Calculated properties

Nb5Mo4Al (P4/mmm)
functional: N12
density of states within about 0.4 eV of the Fermi energy: 0.720 states/eV per atom

Hf2Nb2TiC5 (R3m), Ta substituting for Ti, 1 in 4
functional: DFT (LDA)
density of states within about 0.4 eV of the Fermi energy: 0.294 states/eV per atom